Experimentally, Ta2O5 (phase not stated) has a band gap of 4.0 eV (n-type). According to PBE, Ta<sub>2</sub>O<sub>5</sub> [Pmmn, #59] (uniaxial strain ∥ [001]: -1.5%) has a calculated band gap of 2.09 eV.

At the PBEsol level, Hg2SSe [P-4m2] (+1% uniaxial strain along [001]) shows a calculated band gap of 0.00 eV.

According to HSE06@PBE, Na4P3Br3 [Imm2] has a calculated band gap of 2.43 eV.

At the r2SCAN level, TaCrN<sub>2</sub> [R-3m, #166] shows a calculated band gap of 0.00 eV.

According to HSE06@PBE, InAl3N4 [Pmn21] has a calculated band gap of 3.23 eV.

According to PBEsol+D3(BJ), Pb<sub>3</sub>SiGe<sub>4</sub> [P3m1, #156] has a calculated band gap of 0.00 eV.

According to PBEsol, AgCuCl2 [P3m1] has a calculated band gap of 0.23 eV.

At the PBEsol level, Al<sub>3</sub>In<sub>2</sub>P<sub>2</sub>As<sub>3</sub> [R3m, #160] shows a calculated band gap of 0.89 eV.